Calculated properties

Task: estimate the B3LYP-D4/C-PCM result for the splitting of the Si–Br bond in Si(SiH₃)₃–Br (a cluster mimicking Si after halogen-based etching) on reaction with H₃PO₄ under aqueous conditions (associative pathway, 3 additional explicit waters, etchant concentration 1 mol/L) (remark: this method missed its lab check; rough, as its top isn't a saddle).
Answer: free-energy increase ΔG at 25 °C between the two states identified by ωB97M-V as setting the barrier 47.9 kJ mol⁻¹

Q: What does r²SCAN give for an isolated [110] wire in vacuum, 1.63 nm in diameter, of cubic CoSi₂ in Fm3̄m (63 atoms per unit cell, composition Co₂₁Si₄₂, T = 300 K, transport along the wire axis) (remark: not checked against measurements; the k-mesh may miscount a channel)?
A: The conductance in the ballistic limit is 15.5 G₀, the ballistic conductance per unit area is 0.574 ×10¹⁵ S/m², the Sharvin conductance per unit area relative to the bulk value is 0.718 and the electrical conductivity normalized to the bulk value for the same constant relaxation time is 0.435.